| Crystal | Space group | Theory | Remark | Result |
|---|---|---|---|---|
| LiTaNCl | P6̄m2 | DFT-PBEsol | - | theoretical energy band gap 0.00 eV |
| Mn2SeTe | P-4m2 | MACE-MPA-0 (machine-learned potential) | not the ground state; without LO-TO splitting | maximum zone-center phonon frequency (no LO-TO splitting) 189 cm^-1 |